DFT results

r2SCAN+rVV10 with HSE06 band edges run on tetragonal Ba2ZnN2(001) on a cubic gallium arsenide (100) substrate finished: valence band discontinuity ΔEv (positive if higher in Ba2ZnN2) = -0.103 eV, conduction band discontinuity ΔEc (positive if higher in Ba2ZnN2) = -0.225 eV
r2SCAN+rVV10 with HSE06 band edges run on tetragonal bismuth oxytelluride (103) on a tetragonal AlInAs2(100) [zincblende (110)] substrate finished: valence band discontinuity ΔEv (positive if higher in Bi2O2Te) = 0.323 eV, conduction band discontinuity ΔEc (positive if higher in Bi2O2Te) = -0.874 eV
r2SCAN+rVV10 with HSE06 band edges run on Pnma BaCO3(001) on F-43m AlP(110), fit 2 finished: valence band discontinuity ΔEv (positive if higher in BaCO3) = -2.38 eV, conduction band discontinuity ΔEc (positive if higher in BaCO3) = 1.62 eV
r2SCAN+rVV10 with HSE06 band edges run on cubic cadmium sulfide (110) on a cubic barium stannate (110) substrate finished: valence band discontinuity ΔEv (positive if higher in CdS) = 1.30 eV, conduction band discontinuity ΔEc (positive if higher in CdS) = 0.825 eV
r2SCAN+rVV10 with HSE06 band edges run on rhombohedral RbYS2(10-14) on a cubic titanium cobalt antimonide (110) substrate finished: valence band discontinuity ΔEv (positive if higher in RbYS2) = -1.74 eV, conduction band discontinuity ΔEc (positive if higher in RbYS2) = 0.0782 eV
r2SCAN+rVV10 with HSE06 band edges run on orthorhombic LaAsTe(001) on a tetragonal K2HgO2(001) substrate, fit 2 finished: valence band discontinuity ΔEv (positive if higher in LaAsTe) = 2.95 eV, conduction band discontinuity ΔEc (positive if higher in LaAsTe) = 0.122 eV
r2SCAN+rVV10 with HSE06 band edges run on orthorhombic tetraindium triselenide (010) on a defect chalcopyrite zinc aluminum telluride (100) substrate finished: valence band discontinuity ΔEv (positive if higher in In4Se3) = 2.10 eV, conduction band discontinuity ΔEc (positive if higher in In4Se3) = 0.524 eV
r2SCAN+rVV10 with HSE06 band edges run on cubic cadmium telluride (110) on an orthorhombic Ba2ZnAs2(010) substrate finished: valence band discontinuity ΔEv (positive if higher in CdTe) = -0.747 eV, conduction band discontinuity ΔEc (positive if higher in CdTe) = -0.572 eV
r2SCAN+rVV10 with HSE06 band edges run on enargite-type copper selenophosphate (110) on a hexagonal gallium nitride (10-10) substrate finished: valence band discontinuity ΔEv (positive if higher in Cu3PSe4) = 1.56 eV, conduction band discontinuity ΔEc (positive if higher in Cu3PSe4) = -0.569 eV
r2SCAN+rVV10 with HSE06 band edges run on cubic gallium arsenide (100) on a tetragonal PZT 50/50 (110) [perovskite (100)] substrate finished: valence band discontinuity ΔEv (positive if higher in GaAs) = 1.95 eV
r2SCAN+rVV10 with HSE06 band edges run on hexagonal tungsten diselenide (0001) on a c-BN(110) substrate finished: valence band discontinuity ΔEv (positive if higher in WSe2) = 2.99 eV, conduction band discontinuity ΔEc (positive if higher in WSe2) = -1.38 eV
r2SCAN+rVV10 with HSE06 band edges run on rhombohedral NaInSe2(10-14) on an orthorhombic antimony selenide (100) substrate, fit 2 finished: valence band discontinuity ΔEv (positive if higher in NaInSe2) = -0.169 eV, conduction band discontinuity ΔEc (positive if higher in NaInSe2) = 0.272 eV
r2SCAN+rVV10 with HSE06 band edges run on trigonal praseodymium oxysulfide (0001) on a cubic silicon(111) substrate, fit 4 (remark: 4f levels left out) finished: valence band discontinuity ΔEv (positive if higher in Pr2O2S) = -1.87 eV, conduction band discontinuity ΔEc (positive if higher in Pr2O2S) = 0.894 eV
r2SCAN+rVV10 with HSE06 band edges run on F-43m AgI(110) on I-42d CuAlSe2(110) finished: valence band discontinuity ΔEv (positive if higher in AgI) = -0.493 eV, conduction band discontinuity ΔEc (positive if higher in AgI) = -0.527 eV
r2SCAN+rVV10 with HSE06 band edges run on β-K2SO4(010) on a cubic indium phosphide (110) substrate finished: valence band discontinuity ΔEv (positive if higher in K2SO4) = -3.19 eV, conduction band discontinuity ΔEc (positive if higher in K2SO4) = 3.01 eV
r2SCAN+rVV10 with HSE06 band edges run on R-3m KPrS2(10-14) on F-43m ZnTe(110), fit 2 (remark: 4f levels left out) finished: valence band discontinuity ΔEv (positive if higher in KPrS2) = -1.13 eV, conduction band discontinuity ΔEc (positive if higher in KPrS2) = -0.0889 eV
r2SCAN+rVV10 with HSE06 band edges run on rhombohedral strontium nitride bromide (10-11) on a monoclinic zirconium trisulfide (001) substrate finished: valence band discontinuity ΔEv (positive if higher in Sr2NBr) = 0.599 eV, conduction band discontinuity ΔEc (positive if higher in Sr2NBr) = 1.51 eV
r2SCAN+rVV10 with HSE06 band edges run on cubic zinc sulfide (110) on an orthorhombic Bi2GeO5(100) substrate, fit 2 finished: valence band discontinuity ΔEv (positive if higher in ZnS) = 1.25 eV, conduction band discontinuity ΔEc (positive if higher in ZnS) = 1.12 eV
r2SCAN+rVV10 with HSE06 band edges run on Fd-3m Co3O4(100) on Cmc21 SrBi2Ta2O9(100) finished: valence band discontinuity ΔEv (positive if higher in Co3O4) = 1.07 eV, conduction band discontinuity ΔEc (positive if higher in Co3O4) = 0.531 eV
r2SCAN+rVV10 with HSE06 band edges run on tetragonal BaCu2O2(112) on a cubic silicon(111) substrate finished: valence band discontinuity ΔEv (positive if higher in BaCu2O2) = -1.60 eV, conduction band discontinuity ΔEc (positive if higher in BaCu2O2) = -0.133 eV
r2SCAN+rVV10 with HSE06 band edges run on cubic sodium bromide (110) on a monoclinic arsenic trisulfide (010) substrate finished: valence band discontinuity ΔEv (positive if higher in NaBr) = -0.447 eV, conduction band discontinuity ΔEc (positive if higher in NaBr) = 2.19 eV
r2SCAN+rVV10 with HSE06 band edges run on orthorhombic silicon disulfide (010) on a zinc-blende zinc telluride (110) substrate finished: valence band discontinuity ΔEv (positive if higher in SiS2) = -1.56 eV, conduction band discontinuity ΔEc (positive if higher in SiS2) = 0.284 eV
r2SCAN+rVV10 with HSE06 band edges run on Fm-3m Rb2O(110) on Cc Ga2Se3(010) finished: valence band discontinuity ΔEv (positive if higher in Rb2O) = 1.03 eV, conduction band discontinuity ΔEc (positive if higher in Rb2O) = 1.72 eV
r2SCAN+rVV10 with HSE06 band edges run on Pm-3m SrZrO3(100) on P4/nmm Bi2OS2(001) finished: valence band discontinuity ΔEv (positive if higher in SrZrO3) = -1.04 eV